DFT results

crystal & functional & remark & energy of Co in the substitutional position above its ground-state configuration there [eV] & energy of the Co_Rh–v_Rh pair above the most favourable Co configuration there [eV] \\
\hline
intragranular diffusion of Co in bulk Rh & RPBE & the same calculation in r2SCAN missed its lab check & 0.00 & 1.69 \\